{"compound": "La2Pd3AuP4", "space_group": "C222", "system": "Se substituting for P (site 2 of 3), 1 in 12", "method": "HSE", "near-Fermi-level density of states (DOS, window half-width ≈ 0.4 eV) [states/eV per atom]": 0.296}